First-principles data

PBEsol run on CaRhGa3 (space group I4mm) finished: bulk modulus = 78 GPa
SevenNet-l3i5 (machine-learned potential) run on Ti2AgPtGa2 (space group P-6m2) finished: bulk modulus = 133 GPa
LDA run on CaPS3 (space group R-3) finished: bulk modulus = 31 GPa
PBEsol run on TlSbF4 (space group C2) finished: bulk modulus = 13 GPa
PBEsol run on Ti2Cu3 (space group C2/m) finished: bulk modulus = 147 GPa
LDA run on Sr3GaO (space group Pm-3m) finished: bulk modulus = 49 GPa
PBEsol run on BaTiAs2O8 (space group C2/m) finished: bulk modulus = 55 GPa
PBEsol run on Pb6Se5 (space group C2/m) finished: bulk modulus = 38 GPa
rVV10 run on Ti3S3Se2Te (space group Cm) finished: bulk modulus = 36 GPa
PET-MAD-S 1.6 (machine-learned potential) run on CaPtN (space group P4/mmm) finished: bulk modulus = 108 GPa
LDA run on Cs2NaNbSe4 (space group I-42m) finished: bulk modulus = 20 GPa
HSE06 run on V2Si (space group I4/mcm) finished: bulk modulus = 208 GPa